According to B2GP-PLYP-D3(BJ)//ωB97X-D3(BJ), the gas-phase ion-pair formation e⁻ + benzotriazole → C6H4N3⁺ (SMILES c1ccc2c(c1)[N]N=N2) + H⁻ + e⁻ (remark: not checked against measurements; a ground state's spin is unsure) has a thermodynamic threshold energy at 0 K of 12.97 eV.

At the TASK level, near-interface V_N, Si₃N₄ on the polar faces of GaN (N-face (000-1) GaN/a-Si₃N₄ interface 2, site 5.3 Å into the Si₃N₄, bonded to 3 Si) (remark: one site in one model; includes a wider rearrangement of the stack; the defect moves or rebonds away from this site; not converged with the cell's size; the same calculation in HSE06 missed its lab check) shows an effective U for charge state +2 of -0.85 eV.

At the transition-state theory on r²SCAN+rVV10 level, isolated W(ads) on biaxially strained Ru(0001) (ε = −1.5%, compressive) (remark: not checked against measurements) shows a site-to-site jump frequency per path along the easiest direction at 25 °C of 24 s⁻¹, a site-to-site jump frequency per path along the easiest direction at 100 °C of 3900 s⁻¹, a site-to-site jump frequency per path along the easiest direction at 250 °C of 1.3e+06 s⁻¹ and a site-to-site jump frequency per path along the easiest direction at 400 °C of 3.2e+07 s⁻¹.

According to PBEsol + dilute-defect thermodynamics, the V_Au defect in monoclinic AuAl intermetallic (space group P2₁/m) (the 2e Au site whose nearest neighbor is Al at 2.61 Å, cell with β = 92°) (remark: not checked against measurements) has an E_f,eff (low T, stoichiometric composition) of 0.96 eV.